Simulation summary

Formula & Space group & Case & Functional & Remark & Isotropic ³⁹K hyperfine coupling a [MHz] & Axial ³⁹K hyperfine coupling b (A∥ = a + 2b) [MHz] \\
\hline
alpha-quartz SiO₂ & P3₂21 & Mg incorporated on the Si sublattice paired with K in an interstitial position (Mg_{Si}–Kᵢ), charge 0, spin 1/2, about C1 symmetry, nucleus: K with 9 O at 2.43 to 3.07 Å and 1 Mg at 2.78 Å, part of the defect, 4.28 Å from the atom with the most spin & HSE06 & HSE06, which gave the structure, may spread the hole too far; the isotropic part lacks core polarization & 2.22 & 0.84 \\
wurtzite GaN & P63mc & K on Ga's site, charge 0, spin 1, about Cs symmetry, nucleus: K with 5 N at 2.35 to 3.05 Å, part of the defect, 2.35 Å from the atom with the most spin & r2SCAN on HSE06 geometries & the isotropic part lacks core polarization & 8.85 & 2.56 \\